Simulation summary

Within DFT-HSE06, BaAs2 (space group P21/c) is found to have a theoretical least direct gap of 1.03 eV and a theoretical band gap with spin-orbit coupling of 0.91 eV.